Within r²SCAN, Ti2MoAlC2 [P63mc] (-3% biaxial strain in the (11-20) plane, other dimensions held) is found to have a mean density of states in a window of roughly ±0.4 eV centred on EF of 0.317 states/eV per atom, an E(ε) − E(0) of 36.14 meV/atom and an average in-plane normal stress (+ tensile, − compressive) of -16.57 GPa.

TiMo3S4Se4 [Pmm2] ((010)-plane biaxial strain: +2%) was studied in GFN1-xTB (tight binding) (remark: doubtful: it relaxed to a cell whose proportions differ from the given one's by over 8%), where its mean density of states in a window of roughly ±0.4 eV centred on EF equals 0.400 states/eV per atom, its E(ε) − E(0) equals -2.523 meV/atom and its average in-plane normal stress (+ tensile, − compressive) equals 2.857 GPa.

Within GGA-PBE, NbVO4 [I4_1md] (under uniaxial strain of -4.5% in the [001] direction) is found to have a mean density of states in a window of roughly ±0.4 eV centred on EF of 0.391 states/eV per atom, a spin polarization near EF of 50.23 % and a max. atomic spin moment ms of 1.450 Bohr magnetons.

Within GGA-PBEsol, Pd2TeSe3 [P21] (-1.5% biaxial strain in the (010) plane) is found to have a mean density of states in a window of roughly ±0.4 eV centred on EF of 0.555 states/eV per atom, an E(ε) − E(0) of 2.966 meV/atom and an average in-plane normal stress (+ tensile, − compressive) of -1.581 GPa.